Calculated properties

We ran r2SCAN+rVV10 on Ca2SnS4 in Pnma and found that its closest Sn–S contact distance is 2.37 Å and its closest Ca–S contact distance is 2.78 Å. When dichromium carbide in Pnnm is calculated with r2SCAN, the closest Cr–C contact distance is 1.99 Å. When PbNbS<sub>2</sub> in P6<sub>3</sub>/mmc is calculated with r2SCAN, the closest Nb–S contact distance is 2.48 Å and the closest Pb–S contact distance is 2.93 Å. We ran r2SCAN+U on MoO<sub>2</sub>F in Cm and found that its closest Mo–O contact distance is 1.79 Å and its closest Mo–F contact distance is 2.07 Å. We ran r2SCAN+rVV10 on AgMgGaTe<sub>3</sub> in Cm and found that its closest Ga–Te contact distance is 2.57 Å, its closest Ag–Te contact distance is 2.76 Å and its closest Mg–Te contact distance is 2.76 Å. When K3Bi3HfSe8 in R-3m is calculated with r2SCAN+rVV10, the closest Hf–Se contact distance is 2.71 Å, the closest Bi–Se contact distance is 2.93 Å and the closest K–Se contact distance is 3.25 Å. We ran r2SCAN on BaCdPF in P4/nmm and found that its closest Ba–F contact distance is 2.64 Å and its closest Cd–P contact distance is 2.70 Å. When Y<sub>2</sub>TeSe<sub>2</sub> in Immm is calculated with r2SCAN+rVV10, the closest Y–Se contact distance is 2.83 Å and the closest Y–Te contact distance is 3.05 Å. We ran r2SCAN on Ca4SeS3 in P4/mmm and found that its closest Ca–S contact distance is 2.82 Å and its closest Ca–Se contact distance is 2.88 Å. When La<sub>3</sub>Te<sub>4</sub> in I-43d is calculated with r2SCAN+rVV10, the closest La–Te contact distance is 3.26 Å. We ran r2SCAN+U on Na<sub>2</sub>Ni<sub>3</sub>(PO<sub>4</sub>)<sub>2</sub>(OH)<sub>2</sub> in C2/m and found that its closest H–O contact distance is 0.97 Å, its closest P–O contact distance is 1.53 Å, its closest Ni–O contact distance is 1.95 Å and its closest Na–O contact distance is 2.50 Å. We ran r2SCAN on BaSr<sub>4</sub>Au<sub>2</sub>O<sub>8</sub> in I4/mmm and found that its closest Au–O contact distance is 2.02 Å, its closest Sr–O contact distance is 2.54 Å and its closest Ba–O contact distance is 2.72 Å. We ran r2SCAN on ullmannite-type PdSbS in P213 and found that its closest Sb–S contact distance is 2.49 Å and its closest Pd–S contact distance is 2.57 Å. We ran r2SCAN on famatinite Cu3SbS4 in I-42m and found that its closest Cu–S contact distance is 2.29 Å and its closest Sb–S contact distance is 2.44 Å. When Sr<sub>2</sub>YMoO<sub>6</sub> in C2/m is calculated with r2SCAN+U, the closest Mo–O contact distance is 1.91 Å, the closest Y–O contact distance is 2.22 Å and the closest Sr–O contact distance is 2.54 Å. We ran r2SCAN on Cu<sub>2</sub>Cr<sub>3</sub>TaS<sub>8</sub> in R-3m and found that its closest Cu–S contact distance is 2.24 Å, its closest Cr–S contact distance is 2.40 Å and its closest Ta–S contact distance is 2.45 Å.